Within LDA, a 2D slab of thallium monobromide (strained +0.8% along both in-plane axes) is found to have an electron affinity of 2.67 eV.